Simulation summary

Mg4SiGe (P4/mmm), +3% uniaxial strain along [100] by PET-MAD-S 1.6+D3(BJ) (machine-learned potential) → V/N 21.3 A^3/atom
rhombohedral HfSi5N8 (R-3m) by MACE-MPA-0 (machine-learned potential) → V/N 9.3 A^3/atom